Simulation summary

At the HSE06 on r2SCAN geometries level, an H atom (neighbours Zn at 1.62 Å (which has 2 O); nearest O at 2.93 and 2.94 Å; H at 1.80 Å) with the most spin in its sphere at an O vacancy holding two H (charge +1; as two H on metals; the missing O was bonded to 1 Ga and 2 Zn; nearest metals Zn at 1.7 Å, Zn at 2.6 Å, Ga at 3.5 Å, Zn at 3.5 Å and Zn at 3.5 Å) in InGaZnO4 in the amorphous phase (remark: a learned potential made the glass; this form is never the stable one in HSE06) shows an isotropic ¹H hyperfine coupling of 751 MHz, a principal ¹H hyperfine value (smallest in size) of 747 MHz, a principal ¹H hyperfine value (middle in size) of 750 MHz and a principal ¹H hyperfine value (largest in size) of 756 MHz.